Computed values

formula	case	functional	remark	result
GeO$_2$ glass	reaction Ge-O + CH3OH → Ge-OCH3 + H-O of one molecule with one Ge-O bond, site selected as typical, Ge–O distance 1.74 Å, first shell of 4 O for the attacked Ge and 2 Ge for the leaving O, Ge–O–Ge = 126°	r2SCAN+rVV10	a learned potential made the glass; the highest of 2 saddles	calculated E$_g$(Γ) at the transition state 3.28 eV
Cl-terminated ($\bar{1}$11) surface of monoclinic HfO$_2$ with 9.2 Cl atoms per nm²	reaction Hf(OH)* + Cl* + H2O(g) → Hf(OH)2* + HCl(g) at a top Hf atom (originally bonded to 4 O and 3 Cl), surface unit cell of 1.31 nm²	HSE06-D3(BJ)//r2SCAN+rVV10	not checked against measurements; a state may be metastable; includes the strain of a crowded layer; may include a rearrangement of the surface	reaction energy of the ligand's uptake -0.06 eV
Ti-terminated TiN(111) slab, bare	etch step O3(g) → 3 O (each on 3 Ti) (O3 breaking its O-O bond), surface unit cell of 0.93 nm²	r2SCAN+rVV10	not checked against measurements; its electronic state is in doubt; r2SCAN+rVV10's magnetism here may be an artefact	reaction energy ΔE$_r$ from the isolated reactants to the product -17.87 eV
the reaction AlI2* → AlI* + I* on Al/Cu-terminated η2-CuAl(001) (axes b < c < a)	-	RPBE//rev-vdW-DF2	-	activation energy from the adsorbed reactant 0.17 eV